We ran r²SCAN ΔSCF on r²SCAN+rVV10 geometries on a surface Ti atom (bonded to 8 Si, and to C of the adsorbate; level with the adsorbate-free surface's top heavy atom) beside intact adsorbed C2H6 on clean (001)-oriented C54 TiSi2 surface (adsorption density 0.64 nm⁻²) (remark: its lab check passed, but had no case like this; the thin slab distorts; the surface is metastable, as it has a lower form; its calibration, in a metal, may not carry over) and found that its Ti 2p3/2 BE (vs. E_F, one-point calibration to experiment) is 453.89 eV. When a surface Ti atom (bonded to 5 N, and to N of the adsorbate; level with the adsorbate-free surface's top heavy atom; one of 3 alike) beside adsorbed atomic N on bare (100) face of TiN (adsorption density 0.86 nm⁻²) is calculated with PBEsol ΔSCF on r²SCAN+rVV10 geometries (remark: its lab check passed, but had no case like this; its calibration, in a metal, may not carry over; a bond of the surface opens), the Ti 2p3/2 BE (vs. E_F, one-point calibration to experiment) is 454.88 eV.